Calculations on the gas-phase reaction Zr(NMe2)2 → Zr(NMe2) + NMe2 with PBE0-D3(BJ) (remark: not checked against measurements; a ground state's spin is unsure) yield a bond dissociation enthalpy at 298 K of 377.4 kJ mol⁻¹ and a reaction entropy ΔS<sub>r</sub> (298 K, 1 bar) of 186 J/(mol K).
With DFT-r2SCAN, we obtain for a Ga atom (neighbours O at 1.83, 1.88 and 1.88 Å; H at 1.59 Å; nearest metal Zn at 3.05 Å; 1.59 Å from the defect) at an O vacancy holding one H (charge +1; as H on metal; the missing O was bonded to 2 Ga and 2 Zn; nearest metals Ga at 1.8 Å, Ga at 2.3 Å, Zn at 2.3 Å, Zn at 2.5 Å and Zn at 3.2 Å) in amorphous phase of In-Ga-Zn-O with 1:3:6 cation stoichiometry (remark: not checked against measurements; a learned potential made the glass; without the cell's charged background, about 0.2 eV higher per unit of positive charge; with the core hole its sign may differ) a Ga 1s BE shift (initial state only) vs. mean Ga BE of the defect-free film of 0.08 eV and a change in the atom's initial-state Ga 1s binding energy on introducing the defect of -0.13 eV.
With r2SCAN-D4//rev-vdW-DF2, we obtain for solid-phase Os<sub>3</sub>(CO)<sub>12</sub> (crystalline molecular solid, P21/c symmetry, primitive-cell Z = 4) (remark: the same calculation in rev-vdW-DF2 missed its lab check on differences between like compounds; melting and decomposition are ignored; this method overstates metal-organics' vapor pressures, on average over tenfold) a log10(p<sub>vap</sub>/Pa) at 25 °C of -2.3, a log10(p<sub>vap</sub>/Pa) at 75 °C of 0.7, a log10(p<sub>vap</sub>/Pa) at 125 °C of 3.0 and a T<sub>sub</sub> at a vapor pressure of 1 Torr of 378 K.
Calculations on the gas-phase dissociation Ru(EtCp)(CO)2⁺ (rearranged) → Ru(EtCp)(CO) + CO⁺ with ωB97M-V//ωB97X-D3(BJ) (remark: not checked against measurements) yield an energy change on dissociation at 0 K of 9.79 eV.